Fe₄MnSc (No. 216) by HSE06 => near-Fermi-level density of states (DOS, window half-width ≈ 0.4 eV) 0.635 states/eV per atom, spin polarization near EF -65.51 %, maximum site-projected spin moment 4.061 μB
IrBaCsH₆ (No. 216) by PBEsol => νH 0.366, longitudinal acoustic velocity (polycrystalline average) 2.790 km s⁻¹, transverse wave speed cT in a polycrystalline solid 1.284 km s⁻¹, elastic Debye temperature θD 172.0 K
Ti₂La₂SiO₉ (No. 12), Ce replacing La (19-fold site), 1-in-4 replacement by PBEsol => substitution energy 0.65 eV
Sn₂SrRb₂S₄ (No. 12) by HSE06 => V/N 31.0 Å^3/atom